DFT results

According to ωB97M-V/SMD//B3LYP-D4, the reaction of SiH₃-OH with OH⁻ in water that cleaves its Si-O bond (3 additional explicit water molecules, 1 M etchant, associative mechanism) (remark: this method missed its lab check) has a gas-phase electronic contribution to ΔG‡ at 25 °C of 52.9 kJ/mol, a continuum solvation correction ΔΔG_solv to the free-energy barrier at 25 °C of -4.5 kJ/mol, a zero-point energy contribution to the Gibbs free energy of activation at 25 °C of -1.9 kJ/mol, a thermal enthalpy correction to ΔG‡ (excluding ZPE) at 25 °C of -3.5 kJ/mol and an activation entropy term −TΔS‡ at 25 °C of 7.4 kJ/mol.
According to ωB97M-V/SMD//B3LYP-D4, the aqueous cleavage of the Ge-O bond of Ge(OGeH3)2(OH)-OGeH3 (a cluster model of GeO2) by OH⁻ (3 further explicit waters, etchant at 1 mol/L, associative path) (remark: this method missed its lab check) has a gas-phase electronic contribution to ΔG‡ at 25 °C of 2.6 kJ/mol, a continuum solvation correction ΔΔG_solv to the free-energy barrier at 25 °C of 33.4 kJ/mol, a zero-point energy contribution to the Gibbs free energy of activation at 25 °C of -2.0 kJ/mol, a thermal enthalpy correction to ΔG‡ (excluding ZPE) at 25 °C of -5.3 kJ/mol and an activation entropy term −TΔS‡ at 25 °C of 12.0 kJ/mol.
According to ωB97M-V/SMD//B3LYP-D4, the aqueous cleavage of the Si-O bond of Si(OH)3-OGe(OH)3 (a cluster model of SiGe's oxide) by HO2⁻ (keeping its O-O bond) (3 further explicit waters, etchant at 1 mol/L, associative path) (remark: this method missed its lab check) has a gas-phase electronic contribution to ΔG‡ at 25 °C of 46.1 kJ/mol, a continuum solvation correction ΔΔG_solv to the free-energy barrier at 25 °C of 5.5 kJ/mol, a zero-point energy contribution to the Gibbs free energy of activation at 25 °C of 0.1 kJ/mol, a thermal enthalpy correction to ΔG‡ (excluding ZPE) at 25 °C of -2.2 kJ/mol and an activation entropy term −TΔS‡ at 25 °C of 5.2 kJ/mol.
At the ωB97M-V/SMD//B3LYP-D4 level, the Ge–F bond-breaking reaction of Ge(OH)₃-F with H₃PO₄ in water (3 additional explicit water molecules, 1 M etchant, associative mechanism) (remark: this method missed its lab check) shows a gas-phase electronic contribution to ΔG‡ at 25 °C of 72.3 kJ/mol, a continuum solvation correction ΔΔG_solv to the free-energy barrier at 25 °C of -27.0 kJ/mol, a zero-point energy contribution to the Gibbs free energy of activation at 25 °C of -2.5 kJ/mol, a thermal enthalpy correction to ΔG‡ (excluding ZPE) at 25 °C of -1.9 kJ/mol and an activation entropy term −TΔS‡ at 25 °C of 4.6 kJ/mol.
At the ωB97M-V/SMD//B3LYP-D4 level, Ga-O bond breaking by H₂O₂(aq), without O-O scission, in Ga₂O₃ modeled as a GaCl₂(H₂O)-OGa(OH)₂(H₂O) cluster (pathway with the entering group first bound to the metal, at 1 M etchant with 3 more explicit waters) (remark: this method missed its lab check; the metal has fewer neighbors than in many solids, so may react far more easily than its film; the metal may hold too few waters; ωB97M-V's barriers on metals are below measured ones; forms with a further bridge, which can be much lower, were left out) shows a gas-phase electronic contribution to ΔG‡ at 25 °C of 68.4 kJ/mol, a continuum solvation correction ΔΔG_solv to the free-energy barrier at 25 °C of -49.3 kJ/mol, a zero-point energy contribution to the Gibbs free energy of activation at 25 °C of 6.2 kJ/mol, a thermal enthalpy correction to ΔG‡ (excluding ZPE) at 25 °C of -3.2 kJ/mol and an activation entropy term −TΔS‡ at 25 °C of 8.8 kJ/mol.
At the ωB97M-V/SMD//B3LYP-D4 level, the splitting of the Si–N linkage of Si(OH)F₂-NHSiH₃ (a molecular model of silicon nitride) by a pair of HF molecules in aqueous media (with 3 extra water molecules treated explicitly, 1 mol L⁻¹ preassembled etchant, via an associative pathway) (remark: this method missed its lab check; ωB97M-V's Si-N barriers are far below those from measured etch rates) shows a gas-phase electronic contribution to ΔG‡ at 25 °C of 14.6 kJ/mol, a continuum solvation correction ΔΔG_solv to the free-energy barrier at 25 °C of -37.6 kJ/mol, a zero-point energy contribution to the Gibbs free energy of activation at 25 °C of 6.9 kJ/mol, a thermal enthalpy correction to ΔG‡ (excluding ZPE) at 25 °C of -0.7 kJ/mol and an activation entropy term −TΔS‡ at 25 °C of 55.8 kJ/mol.
At the ωB97M-V/SMD//B3LYP-D4 level, the wet-etch step in which aqueous OH⁻ cleaves Si(OH)₃-F at the Si-F bond (no further explicit waters, etchant at 1 mol/L, associative path) (remark: this method missed its lab check; with so few waters the barrier may be far off) shows a gas-phase electronic contribution to ΔG‡ at 25 °C of 20.4 kJ/mol, a continuum solvation correction ΔΔG_solv to the free-energy barrier at 25 °C of 31.3 kJ/mol, a zero-point energy contribution to the Gibbs free energy of activation at 25 °C of -1.4 kJ/mol, a thermal enthalpy correction to ΔG‡ (excluding ZPE) at 25 °C of -3.8 kJ/mol and an activation entropy term −TΔS‡ at 25 °C of 9.9 kJ/mol.
At the ωB97M-V/SMD//B3LYP-D4 level, the GeH(GeH₃)₂-H + Br₂ reaction (Ge–H oxidation, aqueous, Ge cluster model) (single-step oxidation in 1 M etchant, 3 extra water molecules treated explicitly) (remark: this method missed its lab check; rough, as its top isn't a saddle; ωB97M-V's barriers for Ge and SiGe are far above those from measured etch rates) shows a gas-phase electronic contribution to ΔG‡ at 25 °C of -19.2 kJ/mol, a continuum solvation correction ΔΔG_solv to the free-energy barrier at 25 °C of 2.5 kJ/mol, a zero-point energy contribution to the Gibbs free energy of activation at 25 °C of -1.6 kJ/mol, a thermal enthalpy correction to ΔG‡ (excluding ZPE) at 25 °C of 4.8 kJ/mol and an activation entropy term −TΔS‡ at 25 °C of 44.4 kJ/mol.
According to ωB97M-V/SMD//B3LYP-D4, the aqueous-phase H₂O₂ oxidation of the SiH(SiH₃)₂-SiH₃ cluster model of Si at its Si-Si bond (1 additional explicit water molecule(s), etchant 1 mol/L, stepwise oxidation) (remark: this method missed its lab check) has a gas-phase electronic contribution to ΔG‡ at 25 °C of 116.5 kJ/mol, a continuum solvation correction ΔΔG_solv to the free-energy barrier at 25 °C of -34.0 kJ/mol, a zero-point energy contribution to the Gibbs free energy of activation at 25 °C of 5.9 kJ/mol, a thermal enthalpy correction to ΔG‡ (excluding ZPE) at 25 °C of -2.6 kJ/mol and an activation entropy term −TΔS‡ at 25 °C of 53.2 kJ/mol.
At the ωB97M-V/SMD//B3LYP-D4 level, the aqueous cleavage of the Al-O bond of AlCl2(H2O)-OAl(OH)2(H2O) (a cluster model of Al2O3) by water (3 further explicit waters, in pure water, hydrolysis) (remark: this method missed its lab check; the metal has fewer neighbors than in many solids, so may react far more easily than its film; the metal may hold too few waters; ωB97M-V's barriers on metals are below measured ones; forms with a further bridge, which can be much lower, were left out) shows a gas-phase electronic contribution to ΔG‡ at 25 °C of 80.2 kJ/mol, a continuum solvation correction ΔΔG_solv to the free-energy barrier at 25 °C of -32.3 kJ/mol, a zero-point energy contribution to the Gibbs free energy of activation at 25 °C of -1.4 kJ/mol, a thermal enthalpy correction to ΔG‡ (excluding ZPE) at 25 °C of -0.5 kJ/mol and an activation entropy term −TΔS‡ at 25 °C of 1.6 kJ/mol.
At the ωB97M-V/SMD//B3LYP-D4 level, HCl attack on a SnF₃-OSn(OH)₃ cluster representing SnO₂ with Sn–O bond rupture in aqueous medium (3 additional explicit water molecules, 1 M preassociated etchant, incoming ligand binds to the metal first) (remark: this method missed its lab check; the metal has fewer neighbors than in many solids, so may react far more easily than its film; the metal may hold too few waters; ωB97M-V's barriers on metals are below measured ones; forms with a further bridge, which can be much lower, were left out) shows a gas-phase electronic contribution to ΔG‡ at 25 °C of 25.8 kJ/mol, a continuum solvation correction ΔΔG_solv to the free-energy barrier at 25 °C of 39.3 kJ/mol, a zero-point energy contribution to the Gibbs free energy of activation at 25 °C of 0.2 kJ/mol, a thermal enthalpy correction to ΔG‡ (excluding ZPE) at 25 °C of -1.8 kJ/mol and an activation entropy term −TΔS‡ at 25 °C of 3.6 kJ/mol.